First-principles data

WC gives Sb2GaP3 in No. 187 a formation energy of 0.24 eV per atom.

DFT-PBE predicts that Li2BiNbO6 in No. 146 (remark: doubtful: it includes the strain energy of another functional's geometry) has a formation energy of -1.84 eV per atom.

r2SCAN+D3(BJ) predicts that CuGaCl4 in P2/m has a formation energy of -1.02 eV per atom.

PBE+D4 gives InGaS2 in No. 187 a formation energy of -0.67 eV per atom.